a-HfO2 functionalized with OH at 6.7 groups/nm², F atom (bonded to S, and to Hf of the surface) of intact adsorbed SF4, coverage 0.84 × 10¹⁴ cm⁻² / HSE06 ΔSCF on r²SCAN+rVV10 geometries (remark: not checked against measurements; one small patch, and a learned potential made the glass) / core-level F 1s binding-energy shift (relative to F bonded to S in gaseous SF4, 1.66 Å from its heavy neighbour) -2.70 eV